DFT results

We ran ωB97M-V/SMD//B3LYP-D4 with 12 explicit outer waters and a learned potential's vibrations on the aqueous conversion of [Au(C2O4)(H2O)2]⁺ (square planar, singlet, ligand bound by 2 carboxyl O) to [Au(C2HO4)(OH)(H2O)2]⁺ (square planar, singlet, ligand bound by 1 carboxyl O, protonated at carboxyl O) (balanced by liquid water; ligand, in any protonation state: oxalate) (remark: not checked against measurements; unsure by about 10 kJ/mol) and found that its standard ΔG at 25 °C is 12.0 kJ mol⁻¹.
We ran r2SCAN on r2SCAN+rVV10 geometries on an O atom (in a molecule with no bond to the surface; bonded to C and Si; accepting an H bond from O) of intact adsorbed SiMe3(OMe) on α-cristobalite SiO2(101) with 4.9 single silanols per nm² (coverage 0.61 per nm²) and found that its O Bader charge (ground state) is -1.39 e, its O Bader charge (core-hole state, incl. hole charge) is -0.80 e and its gain in QTAIM electron population of the adsorbate due to the core hole (exaggerates the charge transfer) is 0.08.